Computed values

| compound | system | functional | remark | result |
|---|---|---|---|---|
| low-density amorphous InGaZnO4 (5.24 g/cm³) | Zn atom (bonded to 4 O; 3.72 Å from the defect) at an O vacancy (charge +2; the missing O was bonded to 2 Ga and 1 Zn; nearest metals Ga at 1.8 Å, Ga at 2.0 Å, Zn at 2.3 Å, Zn at 3.0 Å and Zn at 3.7 Å) | HSE06 on r2SCAN geometries | such values missed their lab check; a learned potential made the glass; includes a lasting rearrangement of the glass | ⁶⁷Zn quadrupole coupling C_Q (eQV_zz/h) -16.8 MHz |
| amorphous indium zinc oxide with an atomic In:Zn ratio of 1:2 | Zn atom (bonded to 5 O; 2.86 Å from the defect) at an O vacancy (charge 0; the missing O was bonded to 4 In; nearest metals In at 1.7 Å, In at 1.8 Å, In at 2.5 Å, Zn at 2.9 Å and In at 2.9 Å) | r²SCAN | such values missed their lab check; a learned potential made the glass; includes a lasting rearrangement of the glass | ⁶⁷Zn quadrupole coupling C_Q (eQV_zz/h) 13.5 MHz; quadrupolar asymmetry parameter ηQ 0.49 |